Computed values

ωB97M-V with measured sublimation enthalpies run on the reaction IrCl(CO)3(g) + 1/2 chd(g) → Ir(s) + 1/2 C6H6(g) + 3 CO(g) + HCl(g), chd: 1,3-cyclohexadiene (remark: this method missed its lab check) finished: ΔrH(298 K) = 0.93 eV
ωB97M(2) with measured sublimation enthalpies run on reaction Ru(EtCp)2(g) + 14 O2(g) → Ru(s) + 14 CO2(g) + 9 H2(g) (remark: the same calculation in ωB97M-V missed its lab check) finished: ΔrH(298 K) = -56.67 eV
ωB97M(2) with measured sublimation enthalpies run on the reaction CoCl2(g) + H2O(g) → Co(s) + 1/2 O2(g) + 2 HCl(g) (remark: the same calculation in ωB97M-V missed its lab check) finished: ΔrH(298 K) = 1.61 eV
ωB97M-V with measured sublimation enthalpies run on reaction 4 MoOCl3(g) + 4 CO(g) → Mo(s) + 3 MoCl4(g) + 4 CO2(g) (remark: this method missed its lab check) finished: ΔrH(298 K) = -3.55 eV
ωB97M-V with measured sublimation enthalpies and rev-vdW-DF2's formation energy of the solid run on reaction CoCp(CO)2(g) + Si2H6(g) → CoSi2(s) + 5/2 C2H2(g) + 2 CO(g) + 3 H2(g) (remark: this method missed its lab check) finished: ΔrH(298 K) = 2.74 eV
ωB97M(2) with measured sublimation enthalpies and rev-vdW-DF2's formation energy of the solid run on reaction Ru(tmm)(CO)3(g) + 4 SiHCl3(g) → RuSi(s) + 3 SiCl4(g) + 2 C2H2(g) + 3 CO(g) + 3 H2(g), tmm: trimethylenemethane (remark: the same calculation in ωB97M-V missed its lab check) finished: ΔrH(298 K) = 4.65 eV
ωB97M-V with measured sublimation enthalpies run on reaction Rh(EtCp)(chd)(g) + 13 NH3(g) → Rh(s) + 13 HCN(g) + 43/2 H2(g), chd: 1,3-cyclohexadiene (remark: this method missed its lab check) finished: ΔrH(298 K) = 23.43 eV
ωB97M(2) with measured sublimation enthalpies and rev-vdW-DF2's formation energy of the solid run on the reaction Ni(iPr-dad)2(g) + 2 SiH2Cl2(g) → NiSi(s) + SiCl2(g) + 2 CH3CN(g) + 5 C2H2(g) + 2 HCN(g) + 8 H2(g) + 2 HCl(g), iPr-dad: 1,4-diisopropyl-1,4-diazabutadiene (remark: the same calculation in ωB97M-V missed its lab check) finished: ΔrH(298 K) = 18.62 eV
ωB97M-V with measured sublimation enthalpies and rev-vdW-DF2's formation energy of the solid run on the reaction Ni(dmap)2(g) + 2 SiH3CH3(g) → NiSi2(s) + 2 CH3CHCHN(CH3)CH3(g) + 2 CO(g) + 7 H2(g), dmap: 1-dimethylamino-2-propoxide (remark: this method missed its lab check) finished: ΔrH(298 K) = 2.76 eV
CCSD(T) with measured sublimation enthalpies and rev-vdW-DF2's formation energy of the solid run on reaction 3 Rh(CH2CHCH2)(CO)2(g) + 4 SiH3N(CH3)2(g) → Rh3Si4(s) + 3 CH3CHCH2(g) + 4 HN(CH3)2(g) + 6 CO(g) + 5/2 H2(g) finished: ΔrH(298 K) = -4.77 eV
ωB97M-V with measured sublimation enthalpies and rev-vdW-DF2's formation energy of the solid run on reaction 3 Ir(Me-amd)(CO)2(g) + 5 SiH3N(CH3)2(g) → Ir3Si5(s) + 3 CH3CHNCH3(g) + 5 CH3NCH2(g) + 3 HCN(g) + 6 CO(g) + 23/2 H2(g), Me-amd: N,N'-dimethylacetamidinate (remark: this method missed its lab check) finished: ΔrH(298 K) = 7.47 eV
CCSD(T) with measured sublimation enthalpies and rev-vdW-DF2's formation energy of the solid run on reaction 3 Ni(CH2CHCH2)2(g) + H2(g) + SiH4(g) → Ni3Si(s) + 6 CH3CHCH2(g) finished: ΔrH(298 K) = -6.30 eV
CCSD(T) with measured sublimation enthalpies and rev-vdW-DF2's formation energy of the solid run on reaction TaBr5(g) + 9/2 SiH3N(CH3)2(g) → TaSi2(s) + 9/2 CH3NCH2(g) + 5/2 SiBr2(g) + 9 H2(g) finished: ΔrH(298 K) = 7.63 eV
ωB97M(2) with measured sublimation enthalpies and rev-vdW-DF2's formation energy of the solid run on reaction MoH2Cp2(g) + 3 SiH2I2(g) → MoSi2(s) + SiI2(g) + 5 C2H2(g) + 4 H2(g) + 4 I(g) (remark: the same calculation in ωB97M-V missed its lab check) finished: ΔrH(298 K) = 16.38 eV
CCSD(T) with measured sublimation enthalpies and rev-vdW-DF2's formation energy of the solid run on reaction 2 Ru(acac)2(CO)2(g) + 8 H2(g) + 3 SiH4(g) → Ru2Si3(s) + 10 C2H4(g) + 4 CO(g) + 8 H2O(g), acac: acetylacetonate finished: ΔrH(298 K) = -0.81 eV
CCSD(T) with measured sublimation enthalpies and rev-vdW-DF2's formation energy of the solid run on overall reaction IrF6(g) + (3/2) Al(CH3)3(g) = IrAl(s) + (1/2) AlF3(g) + (9/2) CH3F(g) finished: ΔrH(298 K) = -9.11 eV
CCSD(T) with measured sublimation enthalpies and rev-vdW-DF2's formation energy of the solid run on reaction 2 Ni(tmeda)Cl2(g) + 7 Al(CH3)3(g) → Ni2Al3(s) + 4 Al(CH3)2Cl(g) + 2 tmeda(g) + 13 CH3(g), tmeda: tetramethylethylenediamine finished: ΔrH(298 K) = 16.96 eV
ωB97M(2) with measured sublimation enthalpies and rev-vdW-DF2's formation energy of the solid run on the reaction 2 NiCp2(g) + SiH3N(CH3)2(g) → Ni2Si(s) + 4 CpH(g) + CH3NCH2(g) (remark: the same calculation in ωB97M-V missed its lab check) finished: ΔrH(298 K) = -0.04 eV
ωB97M(2) with measured sublimation enthalpies and rev-vdW-DF2's formation energy of the solid run on the reaction 5/2 [Al(N(CH3)2)3]2(g) + TiF4(g) → TiAl(s) + 4 AlF(g) + 15/2 HN(CH3)2(g) + 15/2 CH3NCH2(g) (remark: the same calculation in ωB97M-V missed its lab check) finished: ΔrH(298 K) = 22.51 eV